trivalent Ge center back-bonded to two Ge atoms and one O atom near the Ge(001)/Al₂O₃ interface, 0.3 Å into the Ge from interface 2, the lower (001) face of Ge against Al2O3, total charge +1, reaction: among the atoms of Ge-H + H in a bond of the channel, a step that breaks Ge-H, Ge-H, Ge-H and O-Al and forms Ge-H, Ge-Ge and O-H by r2SCAN + transition-state theory with a kT/h prefactor (remark: one path at one site in one model; a more direct path may be much lower; more than one step, with one saddle converged; not checked against measurements) => log10 of the ZPE-corrected forward rate constant in s⁻¹ at 125 °C 10.3, log10 of the ZPE-corrected forward rate constant in s⁻¹ at 400 °C 11.6, log10 k_r (s⁻¹, ZPE-corrected, T = 125 °C) -14.4, log10 k_r (s⁻¹, ZPE-corrected, T = 400 °C) -3.0
α-quartz SiO₂, nitrogen atom occupying an oxygen lattice site (NO), net spin 2 μB at charge +1 and 1 μB at charge 0 by HISS (remark: this method missed its lab check) => donor level (+1/0) above E_v 1.99 eV, donor level (+1/0) below E_c 6.99 eV
β-Si3N4 (P63/m), Cr on Si's site, charge -1, spin 3/2, about Cs symmetry, nucleus: Cr with 4 N at 1.89 to 1.91 Å, part of the defect and with the most spin by r2SCAN on HSE06 geometries => net spin within the atom's Voronoi cell 2.652 electrons
amorphous InGaZnO_x (In/Ga/Zn molar ratio 1/1/2), Zn atom (neighbours O at 1.92, 1.93 and 1.96 Å; H at 1.70 Å; nearest metal Zn at 2.79 Å; 1.7 Å from the defect) at an O vacancy holding two H (charge +1; as two H on metals; the missing O was bonded to 1 Ga and 2 Zn; nearest metals Ga at 1.9 Å, Zn at 2.0 Å, Zn at 2.2 Å, Zn at 3.2 Å and Ga at 3.3 Å) by LAK on r2SCAN geometries (remark: a learned potential made the glass; the structure isn't a minimum in HSE06; this form is never the stable one in HSE06) => s-projected atomic spin population (PAW sphere) -0.001 electrons, l = 1 projected spin population in the atom's PAW augmentation sphere 0.026 electrons, d contribution to the atomic spin moment inside the PAW sphere 0.056 electrons
substitutional Cl on Al sites at the Al₃Sc(111)/TaN(0001) interface (WC-type TaN, Ta-terminated), one solute atom per 0.87 nm², matched at 1:4 surface cells, rotated by 0°, TaN strained by -1.6% and -1.6% by RPBE (remark: not checked against measurements; an idealized interface, with no sites tried inside the TaN) => lowest segregation energy, referenced to a substitutional site in bulk Al₃Sc (negative values favour segregation) -0.31 eV
reaction NH* + O* → OH* + N* on Al/Co-terminated CoAl(110) by harmonic transition-state theory on optB88-vdW//rev-vdW-DF2 (remark: the same calculation in rev-vdW-DF2 missed its lab check on barriers) => log10 of the site-normalized forward rate constant in s⁻¹ at unit coverages, 200 °C -1.6, log10 of the site-normalized forward rate constant in s⁻¹ at unit coverages, 300 °C 1.0, log10 of the site-normalized forward rate constant in s⁻¹ at unit coverages, 400 °C 2.8, log10 of the reverse rate coefficient in s⁻¹ per surface site at 300 °C, for unit coverages of the reacting species 5.7
cubic Mo₃Si (Pm3̄n), freestanding 0.46-nm-thick (111)-oriented thin film, 7 atomic layers, both faces Si-terminated by r2SCAN meta-GGA (remark: this method missed its lab check on elements' work functions) => electron work function 4.14 eV
(0001) LaF₃, reaction La* + 3 F* + SiI4(g) → La vacancy + LaF2I(g) + SiFI3(g) at a top La atom (originally bonded to 9 F), 1.33 nm² cell by rev-vdW-DF2//r2SCAN+rVV10 (remark: r2SCAN+rVV10 missed its lab check on which materials etch) => ΔE_overall per atom removed 4.91 eV
gaseous GaH(NH2)2, name: diamidohydridogallium by r2SCAN-D4//ωB97X-D3(BJ) (remark: not checked against measurements; the ion is at best metastable) => adiabatic electron affinity (EA_a) -0.17 eV, vertical photodetachment energy of the anion 0.57 eV
bare Co(0001), reaction Ru(EtCp)(NC4H4) → C11H12NRu* + H* (by C-H scission; Ru(EtCp)(NC4H4) = (ethylcyclopentadienyl)(pyrrolyl)ruthenium), 0.84 nm² cell by rev-vdW-DF2//r2SCAN+rVV10 (remark: r2SCAN+rVV10 missed its lab check on barriers; a higher saddle may lie on the way; crowded by its periodic images; the adsorbed molecule has a nearly broken bond) => energy barrier with respect to the adsorbed state 1.28 eV
aqueous oxidation of the Si-Si bond of SiH2(OH)-SiH2PH2 (a cluster model of phosphorus-doped silicon) by H2O2, 3 further explicit waters, etchant at 1 mol/L, an alternative to the lowest path found, multistep oxidation by LC-ωPBE-D3(BJ)/SMD//B3LYP-D4 (remark: this method missed its lab check) => Δ‡G at 25 °C (greatest increase from the reactants or any preceding local minimum) 120.9 kJ/mol
W segregated at the Σ9 (114)[11̄0] symmetric tilt grain boundary in fcc Rh, substituting for Rh on the boundary plane, one solute atom per 1.23 nm² by r2SCAN meta-GGA (remark: this method missed its lab check) => solute segregation energy, referenced to a substitutional site in bulk Rh (negative values favour segregation) -0.02 eV
the gas-phase reaction HfEt4 + NH3 → HfEt3(NH2) + C2H6 by r2SCAN-D4//PBE0-D3(BJ) (remark: not checked against measurements) => heat of reaction at 298 K (ΔH, negative if exothermic) -125.8 kJ/mol
amorphous InGaZnO_x (In/Ga/Zn molar ratio 5/1/6), O atom (neighbours Zn at 1.97 Å (which has 4 O), In at 2.15 Å (6 O), In at 2.17 Å (6 O); H at 2.26 Å; 2.26 Å from the defect) at interstitial H (charge 0; as H on metal; nearest metals Zn at 1.7 Å, In at 2.5 Å, Zn at 3.1 Å, In at 3.1 Å and In at 3.3 Å) by LAK on r2SCAN geometries (remark: a learned potential made the glass; the structure isn't a minimum in HSE06; this form is never the stable one in HSE06) => A_iso(¹⁷O) -61.0 MHz, principal ¹⁷O hyperfine coupling constant of smallest magnitude -22.0 MHz, principal ¹⁷O hyperfine coupling constant of intermediate magnitude -23.0 MHz, largest-magnitude ¹⁷O A-tensor principal component -139 MHz
tetragonal TiAl₃ (I4/mmm), platinum diffusion by exchange with a vacancy, on Al's site, paired with a vacancy of Al by r2SCAN meta-GGA (remark: not checked against measurements; the host rearranges differently round the pair and the lone vacancy) => solute–vacancy binding energy (positive = attractive) 0.44 eV
wurtzite ZnO (P6₃mc), lead atom occupying a zinc lattice site (PbZn), charge +2 by r2SCAN meta-GGA => average Bader charge of 4 O atoms 2.1 Å from the defect center -1.16 e, net atomic charge from Bader analysis for one O atom 3.0 Å from the center of the defect -1.27 e, average Bader charge of 3 Zn atoms 3.3 Å from the defect center 1.28 e, average Bader charge of 7 Zn atoms 3.4 Å from the defect center 1.28 e